Computed values

Formula & Symmetry & Case & Theory & Computed band gap E$_{g}$ [eV] \\
\hline
ordered Ba$_{0.8}$Ca$_{0.2}$Se & R-3m & using the Ba$_{4}$CaTe$_{5}$ cell parameters & hybrid DFT (HSE06) & 3.00 \\